{"compound": "Mg4ZnTe5 (magnesium zinc telluride)", "space_group": "R3m", "method": "SevenNet-l3i5 (machine-learned potential)", "elastic tensor component C44 [GPa]": 10.96, "ν_VRH": 0.328, "vL (polycrystal) [km s⁻¹]": 3.550, "transverse wave speed cT in a polycrystalline solid [km s⁻¹]": 1.797, "Debye temperature from elastic constants [K]": 185.9}
{"compound": "LiHfNO", "space_group": "P-6m2", "method": "MACE-MPA-0 (machine-learned potential)", "elastic tensor component C44 [GPa]": 106.3, "ν_VRH": 0.312}
{"compound": "IrPdCuGa", "space_group": "F-43m", "method": "SOGGA", "elastic tensor component C44 [GPa]": 123.2, "ν_VRH": 0.349, "vL (polycrystal) [km s⁻¹]": 4.934, "transverse wave speed cT in a polycrystalline solid [km s⁻¹]": 2.374, "Debye temperature from elastic constants [K]": 336.3}
{"compound": "HgMn4SeTe4", "space_group": "I-4", "method": "MACE-MPA-0 (machine-learned potential)", "remark": "not the ground state", "elastic tensor component C44 [GPa]": 18.40, "ν_VRH": 0.351, "vL (polycrystal) [km s⁻¹]": 3.350, "transverse wave speed cT in a polycrystalline solid [km s⁻¹]": 1.603, "Debye temperature from elastic constants [K]": 168.8}
{"compound": "YCdCu", "space_group": "I4mm", "method": "PET-OMAD-S (machine-learned potential)", "elastic tensor component C44 [GPa]": 37.44, "ν_VRH": 0.354, "vL (polycrystal) [km s⁻¹]": 3.693, "transverse wave speed cT in a polycrystalline solid [km s⁻¹]": 1.756, "Debye temperature from elastic constants [K]": 216.7}
{"compound": "intermetallic Rh2CuAl9", "space_group": "P-3m1", "method": "PET-OMat-S (machine-learned potential)", "elastic tensor component C44 [GPa]": 42.87, "ν_VRH": 0.356, "vL (polycrystal) [km s⁻¹]": 5.801, "transverse wave speed cT in a polycrystalline solid [km s⁻¹]": 2.745, "Debye temperature from elastic constants [K]": 375.5}
{"compound": "In4BP5", "space_group": "R3m", "method": "PET-OMAD-S (machine-learned potential)", "elastic tensor component C44 [GPa]": 29.04, "ν_VRH": 0.329, "empirically estimated Vickers hardness [GPa]": 4.116, "vL (polycrystal) [km s⁻¹]": 4.831, "transverse wave speed cT in a polycrystalline solid [km s⁻¹]": 2.437, "Debye temperature from elastic constants [K]": 287.7}
{"compound": "CaYAg2Ge2", "space_group": "P-3m1", "method": "PET-OMat-S (machine-learned potential)", "elastic tensor component C44 [GPa]": 30.70, "ν_VRH": 0.268, "vL (polycrystal) [km s⁻¹]": 4.090, "transverse wave speed cT in a polycrystalline solid [km s⁻¹]": 2.304, "Debye temperature from elastic constants [K]": 271.6}
{"compound": "ScTiP (scandium titanium phosphide)", "space_group": "P4/nmm", "method": "MACE-MPA-0 (machine-learned potential)", "elastic tensor component C44 [GPa]": 72.17, "ν_VRH": 0.248, "vL (polycrystal) [km s⁻¹]": 7.241, "transverse wave speed cT in a polycrystalline solid [km s⁻¹]": 4.190, "Debye temperature from elastic constants [K]": 544.5}
{"compound": "intermetallic CaLa2Zn", "space_group": "P4mm", "method": "PET-MAD-S 1.6 (machine-learned potential)", "elastic tensor component C44 [GPa]": 20.12, "ν_VRH": 0.273, "vL (polycrystal) [km s⁻¹]": 2.919, "transverse wave speed cT in a polycrystalline solid [km s⁻¹]": 1.631, "Debye temperature from elastic constants [K]": 170.7}
{"compound": "Zn3CdSe3Te", "space_group": "P3m1", "method": "DFT (PBEsol)", "elastic tensor component C44 [GPa]": 17.43, "ν_VRH": 0.331, "vL (polycrystal) [km s⁻¹]": 3.865, "transverse wave speed cT in a polycrystalline solid [km s⁻¹]": 1.944, "Debye temperature from elastic constants [K]": 221.8}
{"compound": "Y2Al2Se (yttrium aluminum selenide)", "space_group": "R-3m", "method": "PET-OMat-S (machine-learned potential)", "elastic tensor component C44 [GPa]": 48.56, "ν_VRH": 0.222, "vL (polycrystal) [km s⁻¹]": 5.277, "transverse wave speed cT in a polycrystalline solid [km s⁻¹]": 3.155, "Debye temperature from elastic constants [K]": 363.6}
{"compound": "MgAg2Te2 (magnesium silver telluride)", "space_group": "P-3m1", "method": "PET-OMAD-S (machine-learned potential)", "elastic tensor component C44 [GPa]": 27.86, "ν_VRH": 0.338, "vL (polycrystal) [km s⁻¹]": 3.451, "transverse wave speed cT in a polycrystalline solid [km s⁻¹]": 1.709, "Debye temperature from elastic constants [K]": 197.1}
{"compound": "Mg3Cd2ZnTe6", "space_group": "P-4m2", "method": "PET-OMat-S (machine-learned potential)", "elastic tensor component C44 [GPa]": 18.62, "ν_VRH": 0.330, "vL (polycrystal) [km s⁻¹]": 3.450, "transverse wave speed cT in a polycrystalline solid [km s⁻¹]": 1.740, "Debye temperature from elastic constants [K]": 178.8}
{"compound": "intermetallic HfRuSn", "space_group": "F-43m", "method": "DFT-LDA", "elastic tensor component C44 [GPa]": 21.96, "ν_VRH": 0.412, "vL (polycrystal) [km s⁻¹]": 4.290, "transverse wave speed cT in a polycrystalline solid [km s⁻¹]": 1.656, "Debye temperature from elastic constants [K]": 205.3}
{"compound": "Mg2SiSn", "space_group": "I4/mmm", "method": "HSE06 hybrid DFT", "elastic tensor component C44 [GPa]": 9.66}
{"compound": "In2GaAl2Sb5 (indium gallium aluminum antimonide)", "space_group": "I-4m2", "method": "PET-MAD-S 1.6 (machine-learned potential)", "elastic tensor component C44 [GPa]": 31.33, "ν_VRH": 0.282, "empirically estimated Vickers hardness [GPa]": 3.577, "vL (polycrystal) [km s⁻¹]": 3.922, "transverse wave speed cT in a polycrystalline solid [km s⁻¹]": 2.161, "Debye temperature from elastic constants [K]": 227.1}
{"compound": "HgZn6Se3Te4", "space_group": "R3m", "method": "MACE-MPA-0 (machine-learned potential)", "elastic tensor component C44 [GPa]": 16.65, "ν_VRH": 0.317, "vL (polycrystal) [km s⁻¹]": 3.563, "transverse wave speed cT in a polycrystalline solid [km s⁻¹]": 1.843, "Debye temperature from elastic constants [K]": 201.9}
{"compound": "Zn3Cd2S2Te3", "space_group": "R3m", "method": "DFT (PBEsol)", "elastic tensor component C44 [GPa]": 17.73, "ν_VRH": 0.330, "vL (polycrystal) [km s⁻¹]": 3.825, "transverse wave speed cT in a polycrystalline solid [km s⁻¹]": 1.926, "Debye temperature from elastic constants [K]": 215.4}
{"compound": "Mg3PdGa2Al3", "space_group": "P-62m", "method": "SevenNet-0 (machine-learned potential)", "elastic tensor component C44 [GPa]": 13.00, "ν_VRH": 0.405, "vL (polycrystal) [km s⁻¹]": 4.644, "transverse wave speed cT in a polycrystalline solid [km s⁻¹]": 1.854, "Debye temperature from elastic constants [K]": 236.6}
{"compound": "In2Ga5As7 (indium gallium arsenide)", "space_group": "R3m", "method": "PET-OMAD-S (machine-learned potential)", "elastic tensor component C44 [GPa]": 27.02, "ν_VRH": 0.277, "empirically estimated Vickers hardness [GPa]": 4.690, "vL (polycrystal) [km s⁻¹]": 4.326, "transverse wave speed cT in a polycrystalline solid [km s⁻¹]": 2.402, "Debye temperature from elastic constants [K]": 275.0}
{"compound": "intermetallic TaIr", "space_group": "I41/amd", "method": "PET-OMAD-S (machine-learned potential)", "elastic tensor component C44 [GPa]": 126.4, "ν_VRH": 0.338, "vL (polycrystal) [km s⁻¹]": 4.593, "transverse wave speed cT in a polycrystalline solid [km s⁻¹]": 2.270, "Debye temperature from elastic constants [K]": 302.9}
{"compound": "CoAlSb (cobalt aluminum antimonide)", "space_group": "F-43m", "method": "optPBE-vdW", "elastic tensor component C44 [GPa]": 51.09, "ν_VRH": 0.298, "vL (polycrystal) [km s⁻¹]": 5.144, "transverse wave speed cT in a polycrystalline solid [km s⁻¹]": 2.761, "Debye temperature from elastic constants [K]": 355.3}
{"compound": "BaHfTe3 (barium hafnium telluride)", "space_group": "R-3c", "method": "MACE-MPA-0 (machine-learned potential)", "elastic tensor component C44 [GPa]": 10.47, "ν_VRH": 0.365, "vL (polycrystal) [km s⁻¹]": 3.114, "transverse wave speed cT in a polycrystalline solid [km s⁻¹]": 1.437, "Debye temperature from elastic constants [K]": 147.4}
{"compound": "intermetallic Au2InSn3", "space_group": "P-4m2", "method": "MACE-MPA-0 (machine-learned potential)", "elastic tensor component C44 [GPa]": 12.18, "ν_VRH": 0.389, "vL (polycrystal) [km s⁻¹]": 3.044, "transverse wave speed cT in a polycrystalline solid [km s⁻¹]": 1.296, "Debye temperature from elastic constants [K]": 147.5}
{"compound": "NbTaCN", "space_group": "P-3m1", "method": "PET-MAD-S 1.6 (machine-learned potential)", "elastic tensor component C44 [GPa]": 193.9, "ν_VRH": 0.242, "vL (polycrystal) [km s⁻¹]": 6.359, "transverse wave speed cT in a polycrystalline solid [km s⁻¹]": 3.711, "Debye temperature from elastic constants [K]": 545.5}
{"compound": "intermetallic BaPt3Ag2", "space_group": "P6/mmm", "method": "MACE-MPA-0 (machine-learned potential)", "elastic tensor component C44 [GPa]": 36.93, "ν_VRH": 0.317, "vL (polycrystal) [km s⁻¹]": 3.565, "transverse wave speed cT in a polycrystalline solid [km s⁻¹]": 1.847, "Debye temperature from elastic constants [K]": 223.9}
{"compound": "intermetallic MgPd3Ag2", "space_group": "P-3m1", "method": "PET-OMat-S (machine-learned potential)", "elastic tensor component C44 [GPa]": 29.03, "ν_VRH": 0.379, "vL (polycrystal) [km s⁻¹]": 4.063, "transverse wave speed cT in a polycrystalline solid [km s⁻¹]": 1.794, "Debye temperature from elastic constants [K]": 237.5}
{"compound": "CdPtH6 (cadmium platinum hydride)", "space_group": "R-3", "method": "SevenNet-l3i5 (machine-learned potential)", "elastic tensor component C44 [GPa]": 2.69, "ν_VRH": 0.411, "vL (polycrystal) [km s⁻¹]": 1.944, "transverse wave speed cT in a polycrystalline solid [km s⁻¹]": 0.754, "Debye temperature from elastic constants [K]": 116.7}
{"compound": "NbCs2OF5", "space_group": "I4mm", "method": "MACE-MPA-0 (machine-learned potential)", "elastic tensor component C44 [GPa]": 3.86, "ν_VRH": 0.377, "vL (polycrystal) [km s⁻¹]": 2.090, "transverse wave speed cT in a polycrystalline solid [km s⁻¹]": 0.928, "Debye temperature from elastic constants [K]": 108.8}
{"compound": "intermetallic ZrPd2Mg", "space_group": "P63/mmc", "method": "PET-OMAD-S (machine-learned potential)", "elastic tensor component C44 [GPa]": 29.42, "ν_VRH": 0.358, "vL (polycrystal) [km s⁻¹]": 4.769, "transverse wave speed cT in a polycrystalline solid [km s⁻¹]": 2.242, "Debye temperature from elastic constants [K]": 289.3}
{"compound": "CsK2I3 (cesium potassium iodide)", "space_group": "P-3m1", "method": "PET-MAD-S 1.6+D3(BJ) (machine-learned potential)", "elastic tensor component C44 [GPa]": 11.36, "ν_VRH": 0.275, "vL (polycrystal) [km s⁻¹]": 2.425, "transverse wave speed cT in a polycrystalline solid [km s⁻¹]": 1.351, "Debye temperature from elastic constants [K]": 124.2}